Within r2SCAN+SOC, ZrS2 (P63mc) (remark: The undoped crystal's own electrons and holes change the coefficient by 10 μV/K or more up to 10¹⁸ per cm³ at 900 K, and the second set's often at heavier doping and lower temperature too. Those values hang on the gap, and on giving electrons and holes the same relaxation time. r2SCAN usually makes a gap too narrow. HSE06 gives these bands a gap of 1.77 eV) is found to have a Seebeck tensor component Saa at 600 K without doping of -748 μV K⁻¹, a Seebeck tensor component Saa at 900 K without doping of -458 μV K⁻¹, a thermopower S (undoped, c direction, 600 K) of 1153 μV K⁻¹ and a thermopower S (undoped, c direction, 900 K) of 810 μV K⁻¹.